With r2SCAN+rVV10, we obtain for monoclinic As2Se3 in P21/c (remark: without LO-TO splitting) a highest optical phonon frequency at Γ of 282 cm^-1.